r2SCAN+D4 run on WMoS8 (space group P-1) finished: bulk modulus = 27 GPa